According to DFT (PBE), TiHfNbN3 (P3m1) has a N(E) within ~0.2 eV of E_F of 0.390 states/eV per atom.
At the DFT-LDA level, Zr2CoCu (Pm) (under uniaxial strain of -0.75% in the [001] direction) shows a N(E) within ~0.2 eV of E_F of 0.894 states/eV per atom and a mean Fermi speed of 2.333 10⁵ m/s.
According to vdW-DF-cx, ZrAuPb2 (P4/nmm) has a N(E) within ~0.2 eV of E_F of 0.595 states/eV per atom.
According to DFT (r2SCAN), WPt3 (I4/mmm) ((001) biaxial strain, ε = -1.5%) has a N(E) within ~0.2 eV of E_F of 0.575 states/eV per atom, a mean Fermi speed of 5.155 10⁵ m/s, a strain energy per atom of 8.122 meV/atom and a mean biaxial stress (tension positive) of -6.177 GPa.
At the DFT (r2SCAN) level, TaNb3VN5 (Cm) ((001) biaxial strain, ε = -2.4%) shows a N(E) within ~0.2 eV of E_F of 0.099 states/eV per atom, a strain energy per atom of 28.71 meV/atom and a mean biaxial stress (tension positive) of -18.84 GPa.
At the r2SCAN+SOC level, an atomically thin sheet of MgSiTe3 shows a N(E) within ~0.2 eV of E_F of 0.376 states/eV per atom.
At the WC level, Pb2Mo3C3Sn2 (P3m1) shows a N(E) within ~0.2 eV of E_F of 0.501 states/eV per atom.
According to rSCAN, RuWMo2 (Fm-3m) has a N(E) within ~0.2 eV of E_F of 1.248 states/eV per atom and a mean Fermi speed of 3.872 10⁵ m/s.
At the DFT (PBEsol) level, NiSi (Fm-3m) shows a N(E) within ~0.2 eV of E_F of 0.569 states/eV per atom, a mean Fermi speed of 8.109 10⁵ m/s and a total-energy difference E − E_P213 of 466.4 meV/atom.
According to WC, CoSi (Fm-3m) has a N(E) within ~0.2 eV of E_F of 0.761 states/eV per atom and a mean Fermi speed of 4.250 10⁵ m/s.
At the BLYP level, B2 AlRh shows a N(E) within ~0.2 eV of E_F of 0.341 states/eV per atom, a mean Fermi speed of 4.871 10⁵ m/s, a G_VRH of 72.68 GPa, a Hill-averaged Young's modulus of 190.4 GPa, an elastic stiffness constant C11 of 244.5 GPa and an elastic stiffness constant C12 of 128.3 GPa.
At the DFT (PBE) level, NiAg (R-3m) (remark: doubtful) shows a N(E) within ~0.2 eV of E_F of 0.971 states/eV per atom and a spin polarisation of the electronic states near the Fermi level of -43.00 %.
According to rev-vdW-DF2, HfNbO4 (P-4m2) ((001) biaxial strain, ε = +2%) (remark: doubtful: the average over energy may be far from the value at the Fermi level itself, and can even change the other way) has a N(E) within ~0.2 eV of E_F of 0.651 states/eV per atom.
According to DFT (r2SCAN), an atomically thin sheet of TiSnSSe3 has a N(E) within ~0.2 eV of E_F of 0.178 states/eV per atom.
According to DFT (PBE), a sheet of Ge has a N(E) within ~0.2 eV of E_F of 0.148 states/eV per atom.
According to LAK, Sr2TiNbSe6 (P4/mmm) (remark: doubtful) has a N(E) within ~0.2 eV of E_F of 0.309 states/eV per atom.
At the optB88-vdW level, Sr2ZrRuO6 (I4/m) (under uniaxial strain of +2.4% in the [001] direction) shows a N(E) within ~0.2 eV of E_F of 0.279 states/eV per atom, a spin polarisation of the electronic states near the Fermi level of -95.52 % and a max. atomic spin moment m_s of 1.397 μB.
At the DFT (PBEsol) level, Ti3Al5 (Pmmm) ((010) biaxial strain, ε = +1%) shows a N(E) within ~0.2 eV of E_F of 0.601 states/eV per atom, a strain energy per atom of 2.218 meV/atom and a mean biaxial stress (tension positive) of 2.182 GPa.
According to SCAN, PtPb4 (P4/nbm) (pressurized to 6 GPa) (remark: doubtful: the k-mesh, or the interpolation on it, may be too coarse) has a N(E) within ~0.2 eV of E_F of 0.419 states/eV per atom.
At the DFT (PBE) level, Ag2InSn (P-6m2) (under uniaxial strain of -0.75% in the [0001] direction) shows a N(E) within ~0.2 eV of E_F of 0.400 states/eV per atom, a strain energy per atom of 0.290 meV/atom and a uniaxial stress (tension positive) of -0.445 GPa.
According to AM05, IrCu3 (Cmmm) (pressurized to 12 GPa) has a N(E) within ~0.2 eV of E_F of 0.532 states/eV per atom and a mean Fermi speed of 5.188 10⁵ m/s.
At the LAK level, BaSn2PAs (P4mm) (remark: doubtful) shows a N(E) within ~0.2 eV of E_F of 0.394 states/eV per atom.
At the DFT (PBE) level, TaVC2 (P-6m2) (in the TaNbC2 lattice) shows a N(E) within ~0.2 eV of E_F of 0.573 states/eV per atom and a mean Fermi speed of 2.894 10⁵ m/s.
According to DFT (PBEsol), an atomically thin sheet of ordered MnPS1.5Te1.5 (biaxially strained in plane by +1%) has a N(E) within ~0.2 eV of E_F of 0.387 states/eV per atom, a spin polarisation of the electronic states near the Fermi level of 51.07 %, a max. atomic spin moment m_s of 3.799 μB, a strain energy per atom of 1.303 meV/atom and a mean normal membrane stress (tension positive) of 0.755 N/m.